## tetragonal Ag2MgGeO4 [I-4, No. 82]
DFT-r2SCAN results
B_0: 103 GPa

## (31-2) monoclinic YZr3N5 surface [Cm, No. 8]
DFT-r2SCAN results
surface energy per unit area: 1.24 J/m^2

## (0001) rhombohedral Li4BaAs2 surface [R-3m, No. 166]
r2SCAN+rVV10 results
surface energy per unit area: 0.57 J/m^2

## (10-13) hexagonal BaLaCu4 surface [P6/mmm, No. 191]
DFT-r2SCAN results
workfunction: 2.39 eV

## AlB2-type zirconium diboride
DFT-r2SCAN results
modulus of elasticity in shear: 239 GPa
E: 540 GPa
observed: shear modulus 225 GPa (ceramic), Young's modulus 490 GPa

## monoclinic LiAgZn4Al2O8 [Pc, No. 7]
DFT-r2SCAN results
modulus of elasticity in shear: 40 GPa
E: 109 GPa

## (010) orthorhombic Cd5Zn(SH)S5Cl surface [Cmc2_1, No. 36]
HSE06, as a correction to r2SCAN+rVV10 results
HSE06 depth of the valence band maximum below the vacuum level: 7.49 eV
HSE06 electron affinity of the most stable surface: 5.07 eV

## Ca4V2O9 [P-1], (01-1) surface
r2SCAN+U results
surface energy per unit area: 0.47 J/m^2

## (0001) rhombohedral GaSiSe surface [R-3m, No. 166]
r2SCAN+rVV10 results
ionization potential: 5.73 eV

## monoclinic NaZr8Al2Bi4N4 [Pm, No. 6]
DFT-r2SCAN results
total magnetic moment per atom: 0.00 μ_B/atom

## trigonal Ni2In3 [P-3m1, No. 164], slab: large
RPBE results
OH adsorption energy (RPBE): 0.13 eV

## trigonal zinc titanium nitride (ZnTiN2) [P3m1, No. 156]
DFT-HSE06 results
calculated E_g^dir: 2.49 eV

## cubic Sr32Se31 [Pm-3m, No. 221]
DFT-r2SCAN results
ρ_calc: 4.42 g/cm3
cohesive energy E_c: 4.49 eV atom⁻¹

## HfTiIr6 [Fm-3m]
DFT-r2SCAN results
modulus of elasticity in shear: 174 GPa
E: 440 GPa

## (10-11) trigonal Ti4Al2ON surface [P-3m1, No. 164]
DFT-r2SCAN results
workfunction: 4.01 eV

## orthorhombic hafnium digermanide (HfGe2) [Fddd, No. 70]
DFT-r2SCAN results
B_0: 123 GPa

## LaBi8Fe7B16O48 [P-1]
a learned potential, on a structure that the potential relaxed and DFT didn't results
MLIP-relaxed volume (no DFT relaxation): 10.90 Å3/atom
formation energy from a machine-learning potential on its own relaxed structure without DFT relaxation: -2.165 eV atom⁻¹
MLIP energy above competing phases (MLIP-relaxed structure, no DFT relaxation): 37 meV/atom

## (101) monoclinic NiRhP6 surface [C2/m, No. 12]
DFT-r2SCAN results
surface energy per unit area: 1.10 J/m^2

## Ni27Cu5Ge31B2 [Pm], (011) surface, slab: large
DFT-r2SCAN results
H2O adsorption energy (r2SCAN): -0.39 eV
NH3 adsorption energy (r2SCAN): -0.80 eV
H2O adsorption energy minus NH3 adsorption energy with the r2SCAN meta-GGA functional: 0.41 eV

## (001) tetragonal PdBi2 surface
RPBE results
COOH adsorption energy (RPBE): 0.57 eV
HCOO adsorption energy (RPBE): -0.35 eV
E_ads(COOH) − E_ads(HCOO) (RPBE): 0.91 eV

## cubic tricopper arsenide
DFT-r2SCAN results
modulus of elasticity in shear: 42 GPa
E: 113 GPa

## orthorhombic La2BiTaO7 [C222_1, No. 20]
DFT-PBEsol results
ρ_calc: 7.79 g/cm3
decomposition energy ΔE_d (compound minus competing phases): 15 meV/atom

## triclinic Ag7ZnMnIn7Te12Se4 [P1, No. 1]
r2SCAN+rVV10 results
calculated energy gap: 0.62 eV

## SrMo2O7 [P-1]
DFT-r2SCAN results
modulus of elasticity in shear: 32 GPa
E: 78 GPa

## TiNbO4 [Pc]
SCAN results
total magnetic moment per atom: 0.17 μ_B/atom

## (10-2) monoclinic ordered LaGe0.5Si0.5 surface [P2_1/m, No. 11]
DFT-r2SCAN results
surface energy per unit area: 0.88 J/m^2

## Mg4NbV4P15O48 [P1]
r2SCAN+U results
formation enthalpy: -2.58 eV atom⁻¹

## trigonal K3Ta2As4O12Cl [P-3, No. 147]
DFT-r2SCAN results
ρ_calc: 4.33 g/cm3
decomposition energy ΔE_d (compound minus competing phases): 71 meV/atom
cohesive energy E_c: 5.01 eV atom⁻¹

## (13-1) monoclinic Cu2ThTi2O7 surface [C2/m, No. 12]
DFT-r2SCAN results
surface energy per unit area: 0.85 J/m^2

## rhombohedral CoHfO3 [R-3, No. 148]
r2SCAN+U results
ρ_calc: 8.20 g/cm3
decomposition energy ΔE_d (compound minus competing phases): 82 meV/atom

## cubic palladium diantimonide (PdSb2) [Pa-3, No. 205], (211) surface
DFT-r2SCAN results
surface energy per unit area: 0.83 J/m^2

## (110) monoclinic Gd2CrO6 surface [C2/c, No. 15], on: anion
DFT-r2SCAN results
E_ads(H) on an anion: -1.17 eV